{"compound": "Nd2Zr2O7", "space_group": "Fd-3m", "system": "element: Zr", "method": "r²SCAN", "electric field gradient Vzz at the Zr site [10²¹ V/m²]": 13.29, "Zr quadrupolar asymmetry parameter ηQ": 0.00, "quadrupole coupling of ⁹¹Zr [MHz]": 56.55, "frequency of ⁹¹Zr's highest NQR line [MHz]": 16.96}